When Mo5P3 [P63/mcm, No. 193] is calculated with r²SCAN+rVV10, the formation enthalpy is -0.36 eV per atom.